First-principles data

[RPBE] Si [Fd3̄m], periodically ordered alloy containing 1 Ge_Si per 2 Si lattice sites, neutral SiGe cell of symmetry F-43m: average lattice constant a (per host unit cell) = 5.639 Å
[r²SCAN] gallium arsenide GaAs [F4̄3m], periodically ordered alloy containing 1 Sb_As per 8 As lattice sites, neutral Ga8As7Sb cell of symmetry F-43m: average lattice constant a (per host unit cell) = 5.731 Å, ΔV per Sb atom vs. the undoped host = 11.9 Å^3
[GGA-PBEsol] AlN [P63mc], ordered alloy with Y on 1 of 6 Al sites, wurtzite structure, neutral Al5YN6 cell of symmetry P31m: average lattice constant a (per host unit cell) = 3.235 Å, mean cell parameter c, normalised to the host cell = 5.057 Å